{"formula": "Cs2NaLiTeSe", "sg": "I2_12_12_1", "xc": "LDA", "mixing energy relative to Cs2NaLiTe2 and Cs2NaLiSe2 in the P-4m2 structure [meV per atom]": 11.61, "hole eff. mass (directional harmonic avg.) [m_e]": 0.837}
{"formula": "Ca4H7F", "sg": "P-43m", "xc": "r2SCAN0", "onset of the high-absorption region (α ≥ 10/μm) [eV]": 5.728, "reflectance at 589 nm [%]": 7.971, "n(589 nm)": 1.787, "imaginary part of the refractive index at 589 nm": 0.000, "n(193 nm)": 2.373, "imaginary part of the refractive index at 193 nm": 1.058}
{"formula": "GaB4P4Sb", "sg": "I-4", "xc": "r2SCAN", "volume [Å³ per atom]": 14.3}
{"formula": "Pb2CoTeO6", "sg": "C2/m", "case": "Ni substituting for Co, 1 in 4", "xc": "r2SCAN", "substitution energy E_sub [eV]": 0.07}
{"formula": "ScPd2In2", "sg": "P-3m1", "case": "neutral Pd antisite on the Sc site, 30-atom cell, from the pure elements", "xc": "PET-OMat-S (machine-learned potential)", "formation energy E_f [eV]": 1.42}
{"formula": "Ca5Pb3", "sg": "P63/mcm", "case": "(10-11) surface, 5.2 Å film", "xc": "r2SCAN", "surface formation energy [J m-2]": 0.62}
{"formula": "YTi2Ir2", "case": "(100) slab, about 8 Å thick (on the ordered crystal's own axes), with Co for the outermost Ir", "xc": "PBEsol", "DOS within ~0.2 eV of E_F [states/eV per atom]": 1.313}
{"formula": "KLaS2 (potassium lanthanum sulfide)", "sg": "R-3m", "case": "(11-20) facet, 6.4 Å film", "xc": "r2SCAN", "ionization energy [eV]": 4.31}